gas-phase reaction ZnCl(NHMe) → ZnCl + NHMe / a collision-limit estimate on ωB97M(2)//PBE0-D3(BJ) (remark: not checked against measurements) / log10 of an upper bound on the high-pressure rate constant in s⁻¹ at 200 °C -16.6 / log10 of an upper bound on the high-pressure rate constant in s⁻¹ at 300 °C -10.6 / log10 of an upper bound on the high-pressure rate constant in s⁻¹ at 400 °C -6.4
gas-phase reaction ZnMe(NMe2) → Zn(NMe2) + Me / a collision-limit estimate on ωB97M-V//PBE0-D3(BJ) (remark: not checked against measurements) / log10 of an upper bound on the high-pressure rate constant in s⁻¹ at 200 °C -17.3 / log10 of an upper bound on the high-pressure rate constant in s⁻¹ at 300 °C -11.1 / log10 of an upper bound on the high-pressure rate constant in s⁻¹ at 400 °C -6.7
gas-phase reaction TiCp(OiPr)3 → TiCp(OiPr)2 + OiPr / a collision-limit estimate on r2SCAN-D4//PBE0-D3(BJ) (remark: not checked against measurements) / log10 of an upper bound on the high-pressure rate constant in s⁻¹ at 200 °C -20.3 / log10 of an upper bound on the high-pressure rate constant in s⁻¹ at 300 °C -13.2 / log10 of an upper bound on the high-pressure rate constant in s⁻¹ at 400 °C -8.3
gas-phase reaction Pd(acac)2 → Pd(acac) + acac, acac: acetylacetonato / a collision-limit estimate on ωB97M-V//PBE0-D3(BJ) (remark: not checked against measurements; unsure, as CCSD(T) disagrees) / log10 of an upper bound on the high-pressure rate constant in s⁻¹ at 200 °C -13.5 / log10 of an upper bound on the high-pressure rate constant in s⁻¹ at 300 °C -7.2 / log10 of an upper bound on the high-pressure rate constant in s⁻¹ at 400 °C -2.8
the gas-phase reaction GeH3(nPr) → GeH3 + nPr / a collision-limit estimate on ωB97M-V//PBE0-D3(BJ) (remark: not checked against measurements) / log10 of an upper bound on the high-pressure rate constant in s⁻¹ at 200 °C -15.2 / log10 of an upper bound on the high-pressure rate constant in s⁻¹ at 300 °C -9.2 / log10 of an upper bound on the high-pressure rate constant in s⁻¹ at 400 °C -5.0
gas-phase reaction Ru(CO)4 → Ru(CO)3 + CO / a collision-limit estimate on ωB97M(2)//PBE0-D3(BJ) (remark: not checked against measurements) / log10 of an upper bound on the high-pressure rate constant in s⁻¹ at 200 °C -0.9 / log10 of an upper bound on the high-pressure rate constant in s⁻¹ at 300 °C 2.4 / log10 of an upper bound on the high-pressure rate constant in s⁻¹ at 400 °C 4.8
gas-phase reaction SiEt3 → SiEt2 + Et / a collision-limit estimate on ωB97M(2)//PBE0-D3(BJ) (remark: not checked against measurements) / log10 of an upper bound on the high-pressure rate constant in s⁻¹ at 200 °C -7.5 / log10 of an upper bound on the high-pressure rate constant in s⁻¹ at 300 °C -2.7 / log10 of an upper bound on the high-pressure rate constant in s⁻¹ at 400 °C 0.6
the gas-phase reaction InMeF2 → InF2 + Me / a collision-limit estimate on CCSD(T)//PBE0-D3(BJ) (remark: not checked against measurements) / log10 of an upper bound on the high-pressure rate constant in s⁻¹ at 200 °C -11.5 / log10 of an upper bound on the high-pressure rate constant in s⁻¹ at 300 °C -6.3 / log10 of an upper bound on the high-pressure rate constant in s⁻¹ at 400 °C -2.7
the gas-phase reaction BMe3(NH3) → BMe3 + NH3 / a collision-limit estimate on r2SCAN-D4//PBE0-D3(BJ) (remark: not checked against measurements) / log10 of an upper bound on the high-pressure rate constant in s⁻¹ at 200 °C 12.6
gas-phase reaction BBr3(OMe2) → BBr3 + Me2O / a collision-limit estimate on ωB97M(2)//PBE0-D3(BJ) (remark: not checked against measurements) / log10 of an upper bound on the high-pressure rate constant in s⁻¹ at 200 °C 11.6 / log10 of an upper bound on the high-pressure rate constant in s⁻¹ at 300 °C 12.7
the gas-phase reaction NiCl2(NCMe) → NiCl2 + MeCN, NCMe: acetonitrile / a collision-limit estimate on ωB97M-V//PBE0-D3(BJ) (remark: not checked against measurements) / log10 of an upper bound on the high-pressure rate constant in s⁻¹ at 200 °C 5.7 / log10 of an upper bound on the high-pressure rate constant in s⁻¹ at 300 °C 7.4 / log10 of an upper bound on the high-pressure rate constant in s⁻¹ at 400 °C 8.6
the gas-phase reaction Sn(NEtMe)4 → Sn(NEtMe)3 + NEtMe / a collision-limit estimate on r2SCAN-D4//PBE0-D3(BJ) (remark: not checked against measurements) / log10 of an upper bound on the high-pressure rate constant in s⁻¹ at 200 °C 0.2 / log10 of an upper bound on the high-pressure rate constant in s⁻¹ at 300 °C 3.8 / log10 of an upper bound on the high-pressure rate constant in s⁻¹ at 400 °C 6.3